First-principles data

formula, symmetry, system, functional, remark, result, observed
B-tantalum pentoxide, C2/c, -1% isotropic strain within the (001) plane, HSE06+BSE, -, E_X (lowest bright state) 4.441 eV; BSE refractive index at 589 nm 2.404, unstrained Ta2O5 (phase not stated): refractive index 2.27 (at 488 nm)
gurimite (barium orthovanadate), -, under uniaxial strain of +0.75% in the [1-100] direction, HSE06+BSE, doubtful: the result may have an error that comes from the set-up or the analysis, E_X (lowest bright state) 4.014 eV, -
M'-yttrium tantalate, -, -, HSE06+BSE, doubtful: the result may have an error that comes from the set-up or the analysis, E_X (lowest bright state) 5.450 eV, -
triclinic LiC2HO2, P-1, -, HSE06+BSE, "doubtful: the step to a band edge, which was taken from another method's bands, may not hold here", E_X (lowest bright state) 3.700 eV, -
tetragonal RbLiWO4, I-4, -, HSE06+BSE, -, E_X (lowest bright state) 4.015 eV; BSE refractive index at 589 nm 1.711, -
tetragonal Cs2YbCl4, I4/mmm, under 4.5 GPa, HSE06+BSE, doubtful: the result may have an error that comes from the set-up or the analysis, E_X (lowest bright state) 2.150 eV, -